Task: estimate the DFT (r2SCAN) result for an In atom (bonded to 6 O; to 5 O without the defect; 2.71 Å from the defect) at interstitial H (charge -1; as a hydroxyl; nearest metals Zn at 2.6 Å, In at 2.6 Å, In at 2.7 Å, Ga at 3.0 Å and In at 3.4 Å) in a-InGaZnO$_4$ (cooling rate 270 K/ps) (remark: such values missed their lab check, which had only other elements; a learned potential made the glass; metals trap two of the electrons, and in HSE06 such forms are almost never as stable as charge +1).
Answer: quadrupole coupling C_Q of ¹¹⁵In 247 MHz and field-gradient asymmetry η 0.86